{"compound": "surface step CHCHCHCHCHCO* + O* → CCHCHCHCHCO* + OH* on the (111) face of rhodium", "method": "RPBE//rev-vdW-DF2", "activation energy relative to the separately adsorbed reactants [eV]": 1.41}
{"compound": "reaction step from Al(CH3)2* and MoO2F2* to Al(CH3)2F* and MoO2F* on the Mo(110) facet", "method": "r2SCAN+rVV10//rev-vdW-DF2", "remark": "the same calculation in rev-vdW-DF2 missed its lab check; only an estimate, as no saddle converged", "activation energy relative to the separately adsorbed reactants [eV]": 0.36}
{"compound": "elementary step Me-amd_ads + H2O_ads → HMe-amd_ads + OH_ads on the (111) facet of Ni", "system": "HMe-amd: N,N'-dimethylacetamidine, Me-amd: N,N'-dimethylacetamidinate", "method": "optB88-vdW//rev-vdW-DF2", "remark": "the same calculation in rev-vdW-DF2 missed its lab check", "activation energy relative to the separately adsorbed reactants [eV]": 0.26}
{"compound": "SiI(ads) + H(ads) → HI(ads) + Si(ads) on Si-terminated TaSi2(10-12)", "method": "optB88-vdW//rev-vdW-DF2", "remark": "the same calculation in rev-vdW-DF2 missed its lab check; the saddle is mainly another motion than the bond's breaking", "activation energy relative to the separately adsorbed reactants [eV]": 1.78}
{"compound": "surface step CH3CCH3* + O* → CH3CCH2* + OH* on the (110) face of tungsten", "method": "rev-vdW-DF2", "remark": "this method missed its lab check", "activation energy relative to the separately adsorbed reactants [eV]": 1.18}
{"compound": "surface step CH2CH* + O* → C2H2* + OH* on the (10-15) face of ruthenium", "method": "rev-vdW-DF2", "remark": "this method missed its lab check", "activation energy relative to the separately adsorbed reactants [eV]": 1.35}
{"compound": "ligand transfer from Al(CH3CH(CH2)CH3)3Cl* to Ti(CH3)Cl2* giving Al(CH3CH(CH2)CH3)2Cl* and Ti(CH3CH(CH2)CH3)(CH3)Cl2* on Al-terminated Al3Ti(110)", "method": "rev-vdW-DF2", "remark": "this method missed its lab check", "activation energy relative to the separately adsorbed reactants [eV]": 0.94}
{"compound": "surface reaction Ta(CH3)3Cl2* + Al(CH3)2Cl* ⟶ Ta(CH3)3Cl* + Al(CH3)2Cl2* on the Al-terminated Al3Ta(110) slab", "method": "optB88-vdW//rev-vdW-DF2", "remark": "the same calculation in rev-vdW-DF2 missed its lab check; an adsorbed state has a lower form, perhaps behind a barrier; only an estimate, as no saddle converged; further bonds break past the saddle", "activation energy relative to the separately adsorbed reactants [eV]": 1.04}
{"compound": "elementary step Al(CH3)3F* + RhF5* → Al(CH3)2F* + Rh(CH3)F5* on Al/Rh-terminated RhAl(110)", "method": "optB88-vdW//rev-vdW-DF2", "remark": "the same calculation in rev-vdW-DF2 missed its lab check; only an estimate, as no saddle converged; further bonds break past the saddle", "activation energy relative to the separately adsorbed reactants [eV]": 1.50}
{"compound": "reaction Al(CH3)* + H* → Al* + CH4* on Al/Ni-terminated NiAl(110)", "method": "RPBE//rev-vdW-DF2", "activation energy relative to the separately adsorbed reactants [eV]": 1.92}
{"compound": "reaction between adsorbed Ir(CH3CH(CH2)CH3)(CO)3 and adsorbed atomic hydrogen giving adsorbed Ir(CO)3 and CH3CH(CH3)CH3 on the (110) surface of IrAl terminated by aluminum and iridium", "method": "r2SCAN+rVV10//rev-vdW-DF2", "remark": "the same calculation in rev-vdW-DF2 missed its lab check", "activation energy relative to the separately adsorbed reactants [eV]": 1.23}
{"compound": "surface reaction AlH3F* + RuF4* ⟶ RuHF4* + AlH2F* on the Al-terminated RuAl(100) slab", "method": "rev-vdW-DF2", "remark": "this method missed its lab check; the barrier may be too low, as DFT didn't follow the whole path", "activation energy relative to the separately adsorbed reactants [eV]": 1.76}
{"compound": "the reaction Al(CH3)2* + TiF4* → Al(CH3)2F* + TiF3* on Al-terminated γ-TiAl(110)", "method": "rev-vdW-DF2", "remark": "this method missed its lab check", "activation energy relative to the separately adsorbed reactants [eV]": 0.46}
{"compound": "surface reaction MoOCl4* + SiCl3* ⟶ MoOCl3* + SiCl4* on the Si-terminated Mo3Si(110) slab", "method": "r2SCAN+rVV10//rev-vdW-DF2", "remark": "the same calculation in rev-vdW-DF2 missed its lab check", "activation energy relative to the separately adsorbed reactants [eV]": 0.71}
{"compound": "elementary step N(CH3)2* + NH3* → HN(CH3)2* + NH2* on Hf/N-terminated HfN(100)", "method": "optB88-vdW//rev-vdW-DF2", "remark": "the same calculation in rev-vdW-DF2 missed its lab check; the program warned about an electronic state; a lower minimum lies just before the saddle; the top lies below the separated reactants or products", "activation energy relative to the separately adsorbed reactants [eV]": -0.11}
{"compound": "reaction Ti(CH3)* + H* → Ti* + CH4* on Si-terminated TiSi(210) (axes b < c < a)", "method": "rev-vdW-DF2", "remark": "this method missed its lab check; the saddle is only one stage's, and another may be higher; DFT didn't follow the whole path", "activation energy relative to the separately adsorbed reactants [eV]": 0.53}
{"compound": "reaction CoCp2* + O* → Co(cyclo[CCHCHCHCH])(Cp)* + OH* on Co(0001)", "method": "optB88-vdW//rev-vdW-DF2", "remark": "the same calculation in rev-vdW-DF2 missed its lab check", "activation energy relative to the separately adsorbed reactants [eV]": 0.90}
{"compound": "reaction ZrCp2* + H* → Zr(Cp)* + CpH* on Si-terminated ZrSi2(021) (axes c < a < b)", "method": "RPBE//rev-vdW-DF2", "remark": "the path may rise further; only an estimate, as no saddle converged", "activation energy relative to the separately adsorbed reactants [eV]": 1.85}
{"compound": "the reaction CH2C(O)O* + O* → CHC(O)O* + OH* on Ir(111)", "method": "rev-vdW-DF2", "remark": "this method missed its lab check", "activation energy relative to the separately adsorbed reactants [eV]": 1.53}
{"compound": "the reaction Pt(CH2CHCH2)* + H* → Pt* + CH3CHCH2* on Si-terminated PtSi(011) (axes b < a < c)", "method": "rev-vdW-DF2", "remark": "this method missed its lab check; the saddle is mainly another motion than the bond's breaking", "activation energy relative to the separately adsorbed reactants [eV]": 1.50}
{"compound": "elementary step Al(CH3)2* + ScCl3* → Al(CH3)2Cl* + ScCl2* on Al/Sc-terminated Al3Sc(111)", "method": "r2SCAN+rVV10//rev-vdW-DF2", "remark": "the same calculation in rev-vdW-DF2 missed its lab check; the saddle is only one stage's, and another may be higher; DFT didn't follow the whole path", "activation energy relative to the separately adsorbed reactants [eV]": 1.11}
{"compound": "the reaction TiNCl2* + H* → TiNCl* + HCl* on N/Ti-terminated TiN(100)", "method": "RPBE//rev-vdW-DF2", "remark": "freeing the products takes more than this barrier; only an estimate, as no saddle converged; a reactant or product has no intact minimum", "activation energy relative to the separately adsorbed reactants [eV]": 2.34}
{"compound": "reaction TiI4* + Si* → TiI3* + SiI* on Si-terminated C54-TiSi2(111) precovered with 8.8 Si per nm²", "system": "1.36 nm² cell", "method": "RPBE//rev-vdW-DF2", "activation energy relative to the separately adsorbed reactants [eV]": 0.75, "coverage-induced shift of the transition-state energy from its clean-surface value, both relative to the gas phase [eV]": 1.04}
{"compound": "surface step CH3CH(CH3)NC(CH3)NC(CH2)CH2* + O* → CH3C(CH3)NC(CH3)NC(CH2)CH2* + OH* on the (111) face of copper", "method": "r2SCAN+rVV10//rev-vdW-DF2", "remark": "the same calculation in rev-vdW-DF2 missed its lab check", "activation energy relative to the separately adsorbed reactants [eV]": 1.15}